Formula, Method, Remark, Minimum thermal conductivity κ_min at 300 K from the Cahill model [W/m·K], High-temperature limit of the Cahill-Pohl minimum thermal conductivity [W/m·K], Longitudinal acoustic (LA) sound velocity vLA [km s⁻¹], Shear wave speed [km s⁻¹]
a-Ge32Te24Se25S19, r²SCAN+rVV10, a learned potential made the glass; its conductivities tend to be high, 0.27, 0.27, 2.30, 1.28
amorphous 34.2Al2O3·38.9SiO2·26.8CaO, r²SCAN+rVV10, a learned potential made the glass, 1.2, 1.4, 6.53, 3.58
amorphous Ag11Se60S29, r²SCAN+rVV10, a learned potential made the glass; its conductivities tend to be high, 0.29, 0.30, 2.36, 1.21
"a-C95H5 (at.%, density 3.457 g/cm³)", r²SCAN+rVV10, a learned potential made the glass; the glass is under strong stress, 1.8, 7.1, 17.5, 11.1
a-Ge23Sb28P14Te35, r²SCAN+rVV10, a learned potential made the glass; its conductivities tend to be high, 0.32, 0.32, 2.67, 1.46
"a-Si92.9H7.1 (at.%, density 2.4 g/cm³)", r²SCAN+rVV10, a learned potential made the glass, 1.1, 1.3, 7.67, 4.33
a-Ag11Te89, r²SCAN+rVV10, a learned potential made the glass; its conductivities tend to be high, 0.26, 0.26, 2.38, 1.24
amorphous Si50Ti25La16Sr9 oxide, r²SCAN+rVV10, a learned potential made the glass, 0.96, 1.1, 5.29, 2.89
amorphous 38.9Ta2O5·61.1TiO2, r²SCAN+rVV10, a learned potential made the glass, 0.87, 0.95, 4.46, 2.46
amorphous TeO2, r²SCAN+rVV10, a learned potential made the glass, 0.57, 0.59, 3.15, 1.77
a-Sn13As16Se71, r²SCAN+rVV10, a learned potential made the glass; its conductivities tend to be high, 0.26, 0.26, 2.18, 1.18
amorphous As44Ge16P7Se33, r²SCAN+rVV10, a learned potential made the glass; its conductivities tend to be high, 0.33, 0.33, 2.61, 1.40
a-Ge24Te21Se55, r²SCAN+rVV10, a learned potential made the glass; its conductivities tend to be high, 0.24, 0.25, 2.13, 1.16
amorphous Sn51Ga30Hf19 oxide, r²SCAN+rVV10, a learned potential made the glass, 0.98, 1.1, 5.22, 2.74
a-Ge32Sb15Te25Se28, r²SCAN+rVV10, a learned potential made the glass; its conductivities tend to be high, 0.30, 0.31, 2.51, 1.40
a-Ge27As23Se44S6, r²SCAN+rVV10, a learned potential made the glass; its conductivities tend to be high, 0.31, 0.32, 2.54, 1.40